Calculated properties

amorphous Ta₂O₅ with 4.7×10¹⁴ OH/cm², reaction C4H9S* + H2 → BuSH + H* at a full inhibitor layer of butanethiol (bound by BuSH + OH* → C4H9S* + H2O; 3.1 per nm²), surface cell area 1.27 nm² / r2SCAN+rVV10 (remark: one patch of a glass that a learned potential made; the slab has a lower form) / Bader charge of the reacting Ta atom at the transition state 2.84 e / Bader charge of the reacting S atom at the transition state -0.35 e